{"formula": "a-SiO2 (4.1 OH/nm²)", "case": "C atom (in a molecule with no bond to the surface; bonded to 2 H and 2 C; one of 2 alike) of intact adsorbed BuOH, θ = 0.69 nm⁻²", "xc": "PBEsol ΔSCF on r2SCAN+rVV10 geometries", "remark": "not checked against measurements; one small patch, and a learned potential made the glass; the surface is metastable, as it has a lower form", "core-level C 1s binding-energy shift (relative to C bonded to 2 H and 2 C in gaseous BuOH, 1.52 and 1.52 Å from its heavy neighbours) [eV]": -0.75}